Crystal; Case; Functional; Remark; Transition-state energy relative to the separately adsorbed products [eV]
the reaction SiH3Cl* → SiH3* + Cl* on Si-terminated TaSi2(10-12) precovered with 9.2 Cl per nm²; 1.53 nm² cell; r2SCAN+rVV10//rev-vdW-DF2; "the same calculation in rev-vdW-DF2 missed its lab check on clean surfaces' barriers; the surface itself rearranges; the layer rearranges into a higher form than its reference, and a lower one may exist; an adsorbed state may be short-lived; the layer has a lower arrangement that the search missed; the barrier may be too high, as the path starts above the reactants' lowest state; counts from the reactant's rearranged layer; the top may be too high, as its layer is in a higher form than the reactant's; may include a further rebuilding of the surface; the layer is metastable"; 1.40
reaction SiH2I2* → SiH2I* + I* on Si-terminated PtSi(011) (axes b < a < c) precovered with 4.4 PF3 per nm²; surface cell area 1.58 nm²; RPBE//rev-vdW-DF2; "the layer rearranges into a lower form than its reference; an adsorbed state may be short-lived; the surface itself rearranges; the layer rearranges into a higher form than its reference, and a lower one may exist; the layer has a lower arrangement that the search missed; the search may have missed a lower arrangement of the layer"; 1.18
Ru(PF3)5* dissociation into Ru(PF3)4* and PF3* on I-precovered Ru(0001) (2.5 I/nm²); surface cell area 1.59 nm²; optB88-vdW//rev-vdW-DF2; "the same calculation in rev-vdW-DF2 missed its lab check on clean surfaces' barriers; an adsorbed state may be short-lived; the layer rearranges into a lower form than its reference; the layer has a lower arrangement that the search missed; the search may have missed a lower arrangement of the layer; the saddle is mainly another motion than the bond's breaking; further bonds break past the saddle"; 3.25
the reaction CHC* → C2* + H* on Ru/Si-terminated CsCl-type RuSi(110) precovered with 14.4 Si per nm²; 0.97 nm² cell; optB88-vdW//rev-vdW-DF2; "the same calculation in rev-vdW-DF2 missed its lab check on clean surfaces' barriers; the surface itself rearranges; the barrier may be too high, as the path starts above the reactants' lowest state"; 1.33